Calculated properties

compound	system	functional	remark	result
iPrOH adsorbed on bare amorphous InGaZnO4	coverage 0.86 per nm², intact	r²SCAN+rVV10	one small patch, and a learned potential made the glass	min. d(O–Zn), adsorbate O to surface Zn 2.01 Å; shortest O-H···O hydrogen bond length, from the adsorbate's H to the acceptor 1.64 Å; largest change in d(O–H) from the free to the adsorbed molecule 0.053 Å; largest change in d(C–O) from the free to the adsorbed molecule 0.029 Å
AlMe2(OiPr) adsorbed on fluorinated wurtzite ZnO(10-10), with 11.9 F per nm²	coverage 0.75 per nm², intact	r²SCAN+rVV10	the surface is metastable, as it has a lower form; at best metastable, as a reacted form is lower in r2SCAN+rVV10; a bond of the surface opens	min. d(O–Zn), adsorbate O to surface Zn 2.07 Å; min. d(Al–F), adsorbate Al to surface F 1.78 Å; largest change in d(Al–O) from the free to the adsorbed molecule 0.201 Å; largest change in d(C–O) from the free to the adsorbed molecule 0.064 Å